Computed values

- ScZr₂Cu in #99: r2SCAN V_zz(Sc) -0.36 ×10²¹ V/m², quadrupole asymmetry parameter for scandium 0.00, magnitude of the Sc quadrupole coupling constant 1.92 MHz, position of the highest-frequency peak in the scandium NQR spectrum 0.411 MHz, V_zz(Cu) -1.95 ×10²¹ V/m², quadrupole asymmetry parameter for copper 0.00
- CaYAuGa in #99: r2SCAN V_zz(Ga) -0.40 ×10²¹ V/m², quadrupole asymmetry parameter for gallium 0.00, magnitude of the Ga quadrupole coupling constant 1.67 MHz, position of the highest-frequency peak in the gallium NQR spectrum 0.835 MHz
- HfMnRh₂ in #123: r2SCAN V_zz(Hf) -2.68 ×10²¹ V/m², quadrupole asymmetry parameter for hafnium 0.00, magnitude of the Hf quadrupole coupling constant 218 MHz, position of the highest-frequency peak in the hafnium NQR spectrum 46.8 MHz, V_zz(Mn) -1.20 ×10²¹ V/m², quadrupole asymmetry parameter for manganese 0.00
- AlTi₃N₂ in #194: r2SCAN V_zz(Al) -4.00 ×10²¹ V/m², quadrupole asymmetry parameter for aluminum 0.00, magnitude of the Al quadrupole coupling constant 14.2 MHz, position of the highest-frequency peak in the aluminum NQR spectrum 4.25 MHz, V_zz(N) 0.18 ×10²¹ V/m², quadrupole asymmetry parameter for nitrogen 0.00
- Fe₃Cr₂P₆TeO₂₄ in #146: r2SCAN+U V_zz(Te) -12.8 ×10²¹ V/m², quadrupole asymmetry parameter for tellurium 0.00
- Zr2FePdCu2In2 in P-4m2: r2SCAN V_zz(Pd) -0.84 ×10²¹ V/m², quadrupole asymmetry parameter for palladium 0.00, magnitude of the Pd quadrupole coupling constant 13.4 MHz, position of the highest-frequency peak in the palladium NQR spectrum 4.01 MHz, V_zz(In) -1.83 ×10²¹ V/m², quadrupole asymmetry parameter for indium 0.41
- ZrNi₃Zn₂ in #164: r2SCAN V_zz(Zr) -1.04 ×10²¹ V/m², quadrupole asymmetry parameter for zirconium 0.00, magnitude of the Zr quadrupole coupling constant 4.42 MHz, position of the highest-frequency peak in the zirconium NQR spectrum 1.33 MHz
- Fe₄BiSb₁₂ in #204: r2SCAN V_zz(Fe) 5.67 ×10²¹ V/m², quadrupole asymmetry parameter for iron 0.00, V_zz(Bi) 0.00 ×10²¹ V/m², V_zz(Sb) -20.1 ×10²¹ V/m², quadrupole asymmetry parameter for antimony 0.73, magnitude of the Sb quadrupole coupling constant 264 MHz
- HgSe in Pnma: r2SCAN+rVV10 V_zz(Se) -10.3 ×10²¹ V/m², quadrupole asymmetry parameter for selenium 0.48
- Fr₂VS₂ in #72: r2SCAN+rVV10 V_zz(Fr) -12.8 ×10²¹ V/m², quadrupole asymmetry parameter for francium 0.21, V_zz(V) 3.35 ×10²¹ V/m², quadrupole asymmetry parameter for vanadium 0.17, magnitude of the V quadrupole coupling constant 4.21 MHz, position of the highest-frequency peak in the vanadium NQR spectrum 0.899 MHz
- SrLa₂SnN₄ in #63: r2SCAN V_zz(Sr) 1.44 ×10²¹ V/m², quadrupole asymmetry parameter for strontium 0.36, magnitude of the Sr quadrupole coupling constant 10.6 MHz, position of the highest-frequency peak in the strontium NQR spectrum 1.75 MHz, V_zz(La) 7.65 ×10²¹ V/m², quadrupole asymmetry parameter for lanthanum 0.00
- BiCuP₂Se₆ in #148: r2SCAN+rVV10 V_zz(Bi) 3.01 ×10²¹ V/m², quadrupole asymmetry parameter for bismuth 0.00, magnitude of the Bi quadrupole coupling constant 30.7 MHz, position of the highest-frequency peak in the bismuth NQR spectrum 5.12 MHz, V_zz(Cu) 5.32 ×10²¹ V/m², quadrupole asymmetry parameter for copper 0.00
- Zr₂SnN in #166: r2SCAN V_zz(Zr) 1.15 ×10²¹ V/m², quadrupole asymmetry parameter for zirconium 0.00, magnitude of the Zr quadrupole coupling constant 4.90 MHz, position of the highest-frequency peak in the zirconium NQR spectrum 1.47 MHz, V_zz(Sn) -29.6 ×10²¹ V/m², quadrupole asymmetry parameter for tin 0.00
- Ti₈TaNb₆ in #148: r2SCAN V_zz(Ta) -9.18 ×10²¹ V/m², quadrupole asymmetry parameter for tantalum 0.00, magnitude of the Ta quadrupole coupling constant 704 MHz, position of the highest-frequency peak in the tantalum NQR spectrum 151 MHz, V_zz(Nb) 6.30 ×10²¹ V/m², quadrupole asymmetry parameter for niobium 0.45
- Zr2Ni2Zn3 in C2/m: r2SCAN V_zz(Zr) -3.86 ×10²¹ V/m², quadrupole asymmetry parameter for zirconium 0.80, magnitude of the Zr quadrupole coupling constant 16.4 MHz, position of the highest-frequency peak in the zirconium NQR spectrum 4.49 MHz, V_zz(Ni) 3.92 ×10²¹ V/m², quadrupole asymmetry parameter for nickel 0.53
- Zr₃PtAl₃Ge₂ in #189: r2SCAN V_zz(Zr) -2.49 ×10²¹ V/m², quadrupole asymmetry parameter for zirconium 0.53, magnitude of the Zr quadrupole coupling constant 10.6 MHz, position of the highest-frequency peak in the zirconium NQR spectrum 3.02 MHz, V_zz(Al) -1.76 ×10²¹ V/m², quadrupole asymmetry parameter for aluminum 0.06
- CaRu2Ga2C in P4/mmm: r2SCAN V_zz(C) 3.72 ×10²¹ V/m², quadrupole asymmetry parameter for carbon 0.00
- Sr₂GaSnAs in #11: r2SCAN+rVV10 V_zz(As) 11.6 ×10²¹ V/m², quadrupole asymmetry parameter for arsenic 0.99, magnitude of the As quadrupole coupling constant 87.4 MHz, position of the highest-frequency peak in the arsenic NQR spectrum 50.3 MHz
- K₃Cu₃Th₂S₇ in #63: r2SCAN V_zz(Th) 14.9 ×10²¹ V/m², quadrupole asymmetry parameter for thorium 0.50, magnitude of the Th quadrupole coupling constant 1117 MHz, position of the highest-frequency peak in the thorium NQR spectrum 321 MHz
- LaZn₉Al₂ in #141: r2SCAN V_zz(La) 1.66 ×10²¹ V/m², quadrupole asymmetry parameter for lanthanum 0.00, magnitude of the La quadrupole coupling constant 8.25 MHz, position of the highest-frequency peak in the lanthanum NQR spectrum 1.77 MHz, V_zz(Al) -1.33 ×10²¹ V/m², quadrupole asymmetry parameter for aluminum 0.76
- MgN₂I₂ in #12: r2SCAN+rVV10 V_zz(Mg) -0.019 ×10²¹ V/m², quadrupole asymmetry parameter for magnesium 0.03, magnitude of the Mg quadrupole coupling constant 0.091 MHz, position of the highest-frequency peak in the magnesium NQR spectrum 0.027 MHz, V_zz(N) -11.5 ×10²¹ V/m², quadrupole asymmetry parameter for nitrogen 0.00
- W5SiB2 in I4/mcm: r2SCAN V_zz(Si) 1.91 ×10²¹ V/m², quadrupole asymmetry parameter for silicon 0.00, V_zz(B) 0.57 ×10²¹ V/m², quadrupole asymmetry parameter for boron 0.31, magnitude of the B quadrupole coupling constant 0.564 MHz, position of the highest-frequency peak in the boron NQR spectrum 0.287 MHz
- Zr2Ti5Ni2Zn in P4/mbm: r2SCAN V_zz(Zr) 4.08 ×10²¹ V/m², quadrupole asymmetry parameter for zirconium 0.27, magnitude of the Zr quadrupole coupling constant 17.4 MHz, position of the highest-frequency peak in the zirconium NQR spectrum 5.13 MHz, V_zz(Ni) 6.62 ×10²¹ V/m², quadrupole asymmetry parameter for nickel 0.08
- Y₄GeSb₂Te in #10: r2SCAN+rVV10 V_zz(Ge) -0.88 ×10²¹ V/m², quadrupole asymmetry parameter for germanium 0.06, magnitude of the Ge quadrupole coupling constant 4.17 MHz, position of the highest-frequency peak in the germanium NQR spectrum 0.695 MHz, V_zz(Te) -3.63 ×10²¹ V/m², quadrupole asymmetry parameter for tellurium 0.32